- Bi2O7Se2 (P-1): HSE06+D3 calculated minimum direct energy gap 4.06 eV, calculated band gap including spin-orbit coupling 3.63 eV, density 6.81 g/cm3, decomposition energy ΔEd (compound minus competing phases) 31 meV per atom
- Se2S (C2): DFT-HSE06 calculated minimum direct energy gap 2.26 eV, calculated band gap including spin-orbit coupling 2.05 eV